Crystal; Method; Lattice constant a [Å]; Lattice constant b [Å]; Lattice constant c [Å]; Cell angle β [degrees]
D-type Er2S3; r2SCAN0; 10.061; 3.972; 17.450; 98.65